Simulation summary

| compound | symmetry | case | theory | computed band gap [eV] | expt. |
|---|---|---|---|---|---|
| O3-LiCoO2 | - | - | r2SCAN | 1.91 | - |
| Ge3SiO8 | Immm | - | GW (G₀W₀@PBE) | 4.57 | - |
| Nb4Pt3P8 | P-4m2 | same cell size and shape as Nb4Ni3P8 | BLYP | 0.00 | - |
| In6TeS5 | - | sheet, -1.5% uniaxial strain along a shortest lattice vector | PBEsol | 1.94 | - |
| In | Cmme | at 1 GPa | PBE | 0.00 | In (I4/mmm) at ambient pressure: band gap = 0 eV (a metal, no gap) |
| AuInSeTe | P3m1 | at 4 GPa | PBE+D3 | 0.00 | - |
| ordered GaSe0.5S0.5 | P3m1 | - | HSE06@PBE | 1.89 | - |
| InAlO3 | Imma | - | GW (G₀W₀@PBE) | 3.43 | - |